First-principles data

At the DFT (PBEsol) level, a titanium atom occupying a scandium lattice site (TiSc) in rhombohedral ScGaO$_{3}$ (R3c) (1 of 8 replaced) shows a net magnetic moment of the simulation cell (spin only) of 0.925 Bohr magnetons and a max. atomic spin moment m$_{s}$ of 0.761 Bohr magnetons.

At the DFT (PBEsol) level, a cadmium atom occupying an aluminum lattice site (CdAl) in hexagonal In$_{2}$GaAlO$_{6}$ (P-6m2) (1 of 4 replaced) shows a net magnetic moment of the simulation cell (spin only) of 0.998 Bohr magnetons and a max. atomic spin moment m$_{s}$ of 0.138 Bohr magnetons.

According to AM05, a chromium atom occupying a manganese lattice site (CrMn) (site 2 of 2) in monoclinic Ca$_{2}$Mn$_{3}$O$_{8}$ (C2/m) (1 of 6 replaced) has a net magnetic moment of the simulation cell (spin only) of 17 Bohr magnetons and a max. atomic spin moment m$_{s}$ of 2.745 Bohr magnetons.

At the rVV10 level, a neutral missing silver atom (VAg) in rhombohedral ReAg$_{2}$Cl$_{6}$ (R-3) (calculated in a cell of 36 atoms) (remark: not the ground state) shows a net magnetic moment of the simulation cell (spin only) of 11 Bohr magnetons and a max. atomic spin moment m$_{s}$ of 1.632 Bohr magnetons.

According to DFT (PBE), a neutral missing aluminum atom (VAl) in rhombohedral GaAlAsSb (R3m) (calculated in a cell of 28 atoms) (remark: doubtful) has a net magnetic moment of the simulation cell (spin only) of 0.186 Bohr magnetons and a max. atomic spin moment m$_{s}$ of 0.015 Bohr magnetons.

At the DFT (PBE) level, a phosphorus atom occupying an oxygen lattice site (P$_{\mathrm{O}}$) (4-fold site) in orthorhombic LiMgVO$_{4}$ (Cmcm) (1 of 16 replaced) shows a net magnetic moment of the simulation cell (spin only) of 1 Bohr magnetons and a max. atomic spin moment m$_{s}$ of 0.331 Bohr magnetons.

According to DFT (PBEsol), a germanium atom occupying an antimony lattice site (GeSb) in cubic Na$_{3}$SbO$_{4}$ (sodium orthoantimonate) (P-43n) (1 of 4 replaced) has a net magnetic moment of the simulation cell (spin only) of 1 Bohr magnetons and a max. atomic spin moment m$_{s}$ of 0.180 Bohr magnetons.

According to DFT (PBEsol), an antimony atom occupying a selenium lattice site (SbSe) in trigonal CdHg$_{2}$SeTe$_{2}$ (P3m1) (1 of 4 replaced) (remark: doubtful) has a net magnetic moment of the simulation cell (spin only) of 0.204 Bohr magnetons and a max. atomic spin moment m$_{s}$ of 0.019 Bohr magnetons.

According to DFT (PBE), a neutral missing zirconium atom (VZr) in cubic Ba$_{2}$ZrTiO$_{6}$ (Fm-3m) (calculated in a cell of 40 atoms) (remark: doubtful: the moment doesn't fit the electron count, so bands are partly filled on this k-mesh) has a net magnetic moment of the simulation cell (spin only) of 3.333 Bohr magnetons and a max. atomic spin moment m$_{s}$ of 0.320 Bohr magnetons.

According to revPBE+D3(BJ), a neutral hydrogen interstitial (H$_{\mathrm{i}}$) in epsilon-indium monoselenide (32-atom simulation cell, -2% equibiaxial strain parallel to (0001)) (remark: doubtful: the moment doesn't fit the electron count, so bands are partly filled on this k-mesh) has a net magnetic moment of the simulation cell (spin only) of 0.555 Bohr magnetons and a max. atomic spin moment m$_{s}$ of 0.026 Bohr magnetons.

According to DFT (PBEsol), a lead atom occupying an aluminum lattice site (PbAl) (6-fold site) in rhombohedral Al$_{2}$O$_{3}$ (aluminum oxide) (R3m) (1 of 14 replaced) has a net magnetic moment of the simulation cell (spin only) of 0.926 Bohr magnetons and a max. atomic spin moment m$_{s}$ of 0.151 Bohr magnetons.

According to HSEsol, a neutral missing nitrogen atom (VN) (next to 1 Ge and 3 Si) in rhombohedral SnGeSi$_{4}$N$_{8}$ (R3m) (calculated in a cell of 28 atoms) (remark: doubtful) has a net magnetic moment of the simulation cell (spin only) of 0.104 Bohr magnetons and a max. atomic spin moment m$_{s}$ of 0.017 Bohr magnetons.

At the DFT (PBEsol) level, a sulfur atom occupying a chlorine lattice site (SCl) in monoclinic H$_{6}$AlO$_{4}$Cl (C2/c) (1 of 4 replaced) shows a net magnetic moment of the simulation cell (spin only) of 1 Bohr magnetons and a max. atomic spin moment m$_{s}$ of 0.507 Bohr magnetons.

At the DFT (PBEsol) level, a titanium atom occupying a tantalum lattice site (TiTa) in ferroelectric lithium tantalate (R3c) (1 of 8 replaced) (remark: doubtful) shows a net magnetic moment of the simulation cell (spin only) of 0.998 Bohr magnetons and a max. atomic spin moment m$_{s}$ of 0.109 Bohr magnetons.

At the PW91 level, a neutral missing barium atom (VBa) in cubic perovskite barium zirconate (calculated in a cell of 40 atoms) (remark: doubtful: the moment doesn't fit the electron count, so bands are partly filled on this k-mesh) shows a net magnetic moment of the simulation cell (spin only) of 0.972 Bohr magnetons and a max. atomic spin moment m$_{s}$ of 0.044 Bohr magnetons.

According to DFT (PBE), a gallium atom occupying a lead lattice site (GaPb) (next to 3 Se and 3 Te) in trigonal Pb$_{3}$Se$_{2}$Te (P-3m1) (biaxially strained by -1.5% in the (0001) plane ({111} in cubic notation), 16.7% replaced by gallium) (remark: doubtful) has a net magnetic moment of the simulation cell (spin only) of 0.240 Bohr magnetons and a max. atomic spin moment m$_{s}$ of 0.037 Bohr magnetons.

According to DFT (PBEsol), Ti substituting for Bi (site 1 of 2) in Bi2FeAlO6 (R3) (1 in 8) has a net magnetic moment of the simulation cell (spin only) of 19 Bohr magnetons and a max. atomic spin moment m$_{s}$ of 3.895 Bohr magnetons.

At the PBE+U level, a copper atom occupying a zinc lattice site (CuZn) in orthorhombic CdZnO$_{2}$ (Pmn2$_{1}$) (1 of 8 replaced) shows a net magnetic moment of the simulation cell (spin only) of 1 Bohr magnetons and a max. atomic spin moment m$_{s}$ of 0.731 Bohr magnetons.

According to LAK, a neutral missing nitrogen atom (VN) in willemite-II silicon nitride (calculated in a cell of 28 atoms) has a net magnetic moment of the simulation cell (spin only) of 0.999 Bohr magnetons and a max. atomic spin moment m$_{s}$ of 0.109 Bohr magnetons.

According to DFT (PBEsol), a nitrogen atom occupying a carbon lattice site (NC) (next to 4 Si) in hexagonal TiSi$_{2}$C$_{3}$ (P6$_{3}$mc) (with 5.56% nitrogen) (remark: doubtful) has a net magnetic moment of the simulation cell (spin only) of 0.441 Bohr magnetons and a max. atomic spin moment m$_{s}$ of 0.057 Bohr magnetons.

According to optB86b-vdW, a lead atom occupying a gallium lattice site (PbGa) in rhombohedral InGaSe$_{2}$ (R3m) ((0001) biaxial strain ε$_{∥}$ = +2% (ordered-cell indexing), 14.3% Pb) (remark: doubtful) has a net magnetic moment of the simulation cell (spin only) of 0.479 Bohr magnetons and a max. atomic spin moment m$_{s}$ of 0.059 Bohr magnetons.

At the AM05 level, a neutral missing nitrogen atom (VN) (site 1 of 4) in orthorhombic Sc$_{4}$AlInN$_{6}$ (Cmmm) (calculated in a cell of 24 atoms) (remark: doubtful) shows a net magnetic moment of the simulation cell (spin only) of 0.038 Bohr magnetons and a max. atomic spin moment m$_{s}$ of 0.006 Bohr magnetons.

According to PW91, an indium atom occupying a germanium lattice site (InGe) (site 2 of 2) in monoclinic Ge$_{3}$SiO$_{8}$ (C2) (1 of 6 replaced) has a net magnetic moment of the simulation cell (spin only) of 1 Bohr magnetons and a max. atomic spin moment m$_{s}$ of 0.262 Bohr magnetons.

According to r2SCAN meta-GGA, a silicon atom occupying a nitrogen lattice site (SiN) in cubic aluminum nitride (F-43m) (1 of 16 replaced) has a net magnetic moment of the simulation cell (spin only) of 1 Bohr magnetons and a max. atomic spin moment m$_{s}$ of 0.208 Bohr magnetons.

At the RPBE level, a neutral missing hydrogen atom (VH) (site 1 of 2) in a sheet of CaH$_{4}$CdO$_{4}$ (calculated in a cell of 20 atoms) shows a net magnetic moment of the simulation cell (spin only) of 1 Bohr magnetons and a max. atomic spin moment m$_{s}$ of 0.846 Bohr magnetons.

At the PW91 level, a lead atom occupying a lithium lattice site (PbLi) (3-fold site) in rhombohedral Li$_{2}$HfWO$_{6}$ (R3) (1 of 8 replaced) (remark: doubtful) shows a net magnetic moment of the simulation cell (spin only) of 0.152 Bohr magnetons and a max. atomic spin moment m$_{s}$ of 0.035 Bohr magnetons.

According to DFT (PBEsol), a neutral missing germanium atom (VGe) (site 1 of 3) in monoclinic Ge$_{3}$Si$_{3}$N$_{8}$ (Pm) (calculated in a cell of 28 atoms) (remark: doubtful: the moment doesn't fit the electron count, so bands are partly filled on this k-mesh) has a net magnetic moment of the simulation cell (spin only) of 2.814 Bohr magnetons and a max. atomic spin moment m$_{s}$ of 0.621 Bohr magnetons.

According to r2SCAN meta-GGA, a neutral missing fluorine atom (VF) in rhombohedral RbBe$_{2}$BO$_{3}$F$_{2}$ (R32) (calculated in a cell of 36 atoms) has a net magnetic moment of the simulation cell (spin only) of 1 Bohr magnetons and a max. atomic spin moment m$_{s}$ of 0.055 Bohr magnetons.

At the rVV10 level, a bismuth atom occupying a tellurium lattice site (BiTe) (site 3 of 4) in trigonal WMoTe$_{4}$ (P-3m1) (1 of 24 replaced) (remark: doubtful) shows a net magnetic moment of the simulation cell (spin only) of 0.341 Bohr magnetons and a max. atomic spin moment m$_{s}$ of 0.049 Bohr magnetons.

According to DFT (PBEsol), a neutral missing cesium atom (VCs) in vacancy-ordered double perovskite cesium hafnium chloride (calculated in a cell of 36 atoms) has a net magnetic moment of the simulation cell (spin only) of 0.994 Bohr magnetons and a max. atomic spin moment m$_{s}$ of 0.020 Bohr magnetons.

According to DFT (PBEsol), a neutral lithium interstitial (Li$_{\mathrm{i}}$) in trigonal SnSi$_{5}$C$_{6}$ (P3m1) (calculated in a cell of 48 atoms) (remark: doubtful) has a net magnetic moment of the simulation cell (spin only) of 0.105 Bohr magnetons and a max. atomic spin moment m$_{s}$ of 0.002 Bohr magnetons.

According to r2SCAN meta-GGA, a neutral missing bromine atom (VBr) in a sheet of TiPBr (calculated in a cell of 36 atoms) (remark: doubtful) has a net magnetic moment of the simulation cell (spin only) of 1 Bohr magnetons.